compound; symmetry; system; theory; ionization potential [eV]
α-CsReO4; I41/amd; (001) surface, 7.3 Å film; r2SCAN; 7.62